Task: estimate the transition-state theory on optB88-vdW//r2SCAN+rVV10 result for tetrakis(dimethylamido)hafnium adsorbed on a full inhibitor layer of benzenethiol (bound by PhSH → C6H5S* + ½ H2; 2.0 per nm²), less one molecule per cell, on bare W(110) (1.48 nm² cell, gas at 10 Pa) (remark: not checked against measurements; with estimated vibrations).
Answer: log₁₀ of the equilibrium fractional surface coverage of the undissociated molecule at 250 °C, reactions excluded -0.3

Q: What does transition-state theory on optB88-vdW//r2SCAN+rVV10 give for tricarbonyl(trimethylenemethane)ruthenium adsorbed on a full inhibitor layer of pivalic acid (bound by tBuCOOH → C5H9O2* + ½ H2; 3.4 per nm²), less one molecule per cell, on bare Cu(111) (1.48 nm² cell, gas at 10 Pa) (remark: not checked against measurements; the inhibitors move aside, over an unknown barrier; with estimated vibrations)?
A: The log₁₀ of the equilibrium fractional surface coverage of the undissociated molecule at 250 °C, reactions excluded is -9.3.

Task: estimate the transition-state theory on rev-vdW-DF2//r2SCAN+rVV10 result for tetrakis(dimethylamido)hafnium adsorbed on a full inhibitor layer of FC6H4NH2 (bound by FC6H4NH2 + OH* → C6H5NF* + H2O; 3.3 per nm²) on amorphous HfO2 with 6.7 OH per 100 Å² of surface (supercell area 1.19 nm², p_gas = 10 Pa) (remark: not checked against measurements; one patch of a glass that a learned potential made; with estimated vibrations).
Answer: log₁₀ of the equilibrium fractional surface coverage of the undissociated molecule at 250 °C, reactions excluded -8.9

Q: What does transition-state theory on rev-vdW-DF2//r2SCAN+rVV10 give for methoxo(methyl)bis(methylcyclopentadienyl)hafnium adsorbed on α-cristobalite SiO2(101) with a surface Si-H density of 4.9 nm⁻² (supercell area 1.63 nm², p_gas = 10 Pa) (remark: not checked against measurements)?
A: The log₁₀ of the equilibrium fractional surface coverage of the undissociated molecule at 250 °C, reactions excluded is -9.8.

Q: What does transition-state theory on optB88-vdW//r2SCAN+rVV10 give for tetrakis(dimethylamido)zirconium adsorbed on a full inhibitor layer of butanethiol (bound by BuSH + OH* → C4H9S* + H2O; 3.0 per nm²), less one molecule per cell, on monoclinic ZrO2(-111), hydroxylated (4.5 bridging OH per nm²) (supercell area 1.33 nm², p_gas = 10 Pa) (remark: not checked against measurements; it binds more strongly between the inhibitors; with estimated vibrations)?
A: The log₁₀ of the equilibrium fractional surface coverage of the undissociated molecule at 250 °C, reactions excluded is -6.7.

Task: estimate the transition-state theory on r2SCAN+rVV10 result for MoO2Cl2 adsorbed on a full inhibitor layer of trimethoxy(phenyl)silane (bound by SiPh(OMe)3 + H* → SiC8H11O2* + CH4O; 1.8 per nm²) on amorphous Al2O3 with 7.2 OH per 100 Å² of surface (supercell area 1.11 nm², p_gas = 10 Pa) (remark: not checked against measurements; one patch of a glass that a learned potential made; the slab has a lower form; with estimated vibrations).
Answer: log₁₀ of the equilibrium fractional surface coverage of the undissociated molecule at 400 °C, reactions excluded -8.3

Task: estimate the transition-state theory on rev-vdW-DF2//r2SCAN+rVV10 result for H2 adsorbed on wurtzite CoO(0001) with 5.7 bridging OH per nm² (a model of cobalt's native oxide), carrying the product of Ru(tmm)(CO)3 → C7H5O3Ru* + H* (by C-H scission, and then H2O leaves to the gas, taking the surface's OH with it) (supercell area 1.40 nm², p_gas = 10 Pa) (remark: not checked against measurements; the precursor's own reaction is doubtful; this method nearly closes the oxide's gap).
Answer: log₁₀ of the equilibrium fractional surface coverage of the undissociated molecule at 250 °C, reactions excluded -9.0

Q: What does transition-state theory on optB88-vdW//r2SCAN+rVV10 give for MoCl5 adsorbed on a full inhibitor layer of benzaldehyde (bound by benzaldehyde → benzaldehyde*; 2.2 per nm²), less one molecule per cell, on clean (100) surface of TiN (supercell area 1.78 nm², p_gas = 10 Pa) (remark: not checked against measurements; its electronic state is in doubt; the inhibitors move aside, over an unknown barrier; with estimated vibrations)?
A: The log₁₀ of the equilibrium fractional surface coverage of the undissociated molecule at 400 °C, reactions excluded is 0.0.

Task: estimate the transition-state theory on r2SCAN+rVV10 result for tris(acetylacetonato)iridium adsorbed on a full inhibitor layer of (dimethylamino)trimethylsilane (bound by SiMe3(NMe2) → SiC5H14N* + ½ H2; 1.9 per nm²), less one molecule per cell, on bare Ru(0001) (1.57 nm² cell, gas at 10 Pa) (remark: not checked against measurements; with estimated vibrations).
Answer: log₁₀ of the equilibrium fractional surface coverage of the undissociated molecule at 250 °C, reactions excluded -2.9

Q: What does transition-state theory on rev-vdW-DF2//r2SCAN+rVV10 give for (cyclopentadienyl)indium adsorbed on a full inhibitor layer of aniline (bound by aniline → C6H6N* + ½ H2; 2.6 per nm²) on clean Mo(110) surface (supercell area 1.54 nm², p_gas = 10 Pa) (remark: not checked against measurements; with estimated vibrations)?
A: The log₁₀ of the equilibrium fractional surface coverage of the undissociated molecule at 250 °C, reactions excluded is -8.2.

Task: estimate the transition-state theory on rev-vdW-DF2//r2SCAN+rVV10 result for bis(ethylcyclopentadienyl)ruthenium adsorbed on a full inhibitor layer of 3-hexyne (bound by hexyne + H* → C6H11*; 2.7 per nm²), less one molecule per cell, on amorphous MoO3 with 4.1 OH per nm² (a model of molybdenum's native oxide) (1.46 nm² cell, gas at 10 Pa) (remark: not checked against measurements; one patch of a glass that a learned potential made; with estimated vibrations).
Answer: log₁₀ of the equilibrium fractional surface coverage of the undissociated molecule at 250 °C, reactions excluded -8.2

Q: What does transition-state theory on rev-vdW-DF2//r2SCAN+rVV10 give for bis(ethylcyclopentadienyl)ruthenium adsorbed on β-Si3N4(0001) surface terminated with 6.0 Si-H and 6.0 NH groups per nm² (supercell area 1.50 nm², p_gas = 10 Pa) (remark: not checked against measurements)?
A: The log₁₀ of the equilibrium fractional surface coverage of the undissociated molecule at 250 °C, reactions excluded is -7.7.

Task: estimate the transition-state theory on HSE06-D3(BJ)//r2SCAN+rVV10 result for H2 adsorbed on amorphous Ta2O5 carrying chemisorbed O-Ru(EtCp)* (from Ru(EtCp)(dmpd) + O-H*, Hdmpd eliminated), 4.7 OH per nm² (supercell area 1.27 nm², p_gas = 10 Pa) (remark: not checked against measurements; a bond of the adsorbed molecule is much longer than in the gas; one patch of a glass that a learned potential made; the precursor's own reaction is doubtful; the slab has a lower form).
Answer: log₁₀ of the equilibrium fractional surface coverage of the undissociated molecule at 250 °C, reactions excluded -6.1

Task: estimate the transition-state theory on HSE06-D3(BJ)//r2SCAN+rVV10 result for (cyclopentadienyl)tris(dimethylamido)hafnium adsorbed on dimerized (100) face of Si0.5Ge0.5 (2×1 reconstruction, every dimer atom singly H-terminated) (supercell area 1.22 nm², p_gas = 10 Pa) (remark: not checked against measurements; one random arrangement of the alloy).
Answer: log₁₀ of the equilibrium fractional surface coverage of the undissociated molecule at 250 °C, reactions excluded -7.9

Q: What does transition-state theory on r2SCAN+rVV10 give for pentakis(dimethylamido)tantalum adsorbed on a full inhibitor layer of acetic acid (bound by AcOH → C2H3O2* + ½ H2; 5.2 per nm²) on distorted bare cubic TaN(100) surface (supercell area 1.54 nm², p_gas = 10 Pa) (remark: not checked against measurements; its electronic state is in doubt; the ideal slab's distortion is peculiar to this cell; with estimated vibrations)?
A: The log₁₀ of the equilibrium fractional surface coverage of the undissociated molecule at 250 °C, reactions excluded is -10.9.

Q: What does transition-state theory on optB88-vdW//r2SCAN+rVV10 give for tetrakis(dimethylamido)hafnium adsorbed on a full inhibitor layer of butanethiol (bound by BuSH → C4H9S* + ½ H2; 6.5 per nm²), less one molecule per cell, on clean (110) surface of NiAl (supercell area 0.92 nm², p_gas = 10 Pa) (remark: not checked against measurements; the reference layer relaxed to a lower form; with estimated vibrations)?
A: The log₁₀ of the equilibrium fractional surface coverage of the undissociated molecule at 250 °C, reactions excluded is -5.3.